Computed values

thermal ALD of Ir on Ir(111) from Ir(MeCp)(chd), then HCOOH, doses: 10 Pa for 2 s then 100 Pa for 10 s, with 5 s purges, chd: 1,3-cyclohexadiene by a mean-field microkinetic model on RPBE//rev-vdW-DF2 (worse than guessing on published processes) (remark: this model missed its lab check; the model has no sink for the precursor's carbon, so any that stays limits growth; no growth of Ir; that may be false, as this functional puts deposition too far uphill) -> net Ir atom uptake per ALD cycle at 100 °C 0.00 atoms/nm², net Ir atom uptake per ALD cycle at 200 °C 0.00 atoms/nm², net Ir atom uptake per ALD cycle at 300 °C 0.00 atoms/nm², net Ir atom uptake per ALD cycle at 400 °C 0.00 atoms/nm²